First-principles data

[r2SCAN] magnesium molybdenum oxide (Mg2Mo3O8) (R3m, no. 160): K0 = 159 GPa